DFT results

Q: What does PBEsol ΔSCF on r2SCAN geometries give for a Ta atom (bonded to 5 N at 2.17 to 2.27 Å and 1 Ta at 2.85 Å; 2.1 Å from the defect's centre; 4.5 Å into the electrode from the electrode's other outer plane) at an N vacancy (4.4 Å into the electrode from the electrode's outer plane) in a stack of TaN(001)/a-HfO$_{2}$/TaN(001) (+4.8 O/nm²) (remark: atoms' shifts narrowly missed their lab check; one small model of the interface; the stack has a lower, rebuilt form)?
A: The difference of the Ta 4f binding energy from that of gaseous TaF5 (the solid's counted from the Fermi level, and the gas's from the vacuum level) is -11.72 eV, the core-level Ta 4f binding-energy shift (relative to the mean line inside the electrode without the defect) is -0.33 eV, the initial-state part of the Ta 4f shift (relative to the mean line inside the electrode without the defect) is -0.46 eV and the final-state (screening) part of the Ta 4f shift (relative to the mean line inside the electrode without the defect) is 0.13 eV.

Task: estimate the PBEsol ΔSCF on r2SCAN geometries result for a Ta atom (bonded to 5 N at 2.18 to 2.72 Å and 1 Ta at 2.98 Å; 2.4 Å into the electrode from the electrode's outer plane) in a stack of amorphous Al$_{2}$O$_{3}$ capacitor with TaN(001) electrodes (remark: atoms' shifts narrowly missed their lab check; one small model of the interface; the stack has a lower, rebuilt form).
Answer: difference of the Ta 4f binding energy from that of gaseous TaF5 (the solid's counted from the Fermi level, and the gas's from the vacuum level) -12.01 eV, core-level Ta 4f binding-energy shift (relative to the mean line inside the electrode) -0.67 eV, initial-state part of the Ta 4f shift (relative to the mean line inside the electrode) -0.79 eV and final-state (screening) part of the Ta 4f shift (relative to the mean line inside the electrode) 0.12 eV